Computed values

| compound | symmetry | system | method | result |
|---|---|---|---|---|
| bare Cu(100) | - | O atom (bonded to H and C) of intact adsorbed acetic acid, coverage 0.99 per nm² | r2SCAN on r2SCAN+rVV10 geometries | O Bader charge (ground state) -1.24 e; final-state Bader charge of O, including the core-hole charge -0.82 e; number of electrons gained by the adsorbate on core-hole formation from Bader analysis, which overestimates the charge transfer 0.64 |
| monoclinic HfO2 | P21/c | Sn_Hf-S_O, charge state -2, at the O site coordinated by 3 Hf at 2.04–2.14 Å | r2SCAN | net Bader charge of one oxygen atom located 3.0 Å from the centre of the defect -1.29 e; O Bader charge averaged over 2 atoms located 3.5 Å from the center of the defect -1.34 e; O Bader charge averaged over 2 atoms located 3.6 Å from the center of the defect -1.35 e; net Bader charge of one oxygen atom located 3.8 Å from the centre of the defect -1.35 e; net Bader charge of one oxygen atom located 3.9 Å from the centre of the defect -1.29 e; net Bader charge of one hafnium atom located 4.1 Å from the centre of the defect 2.62 e |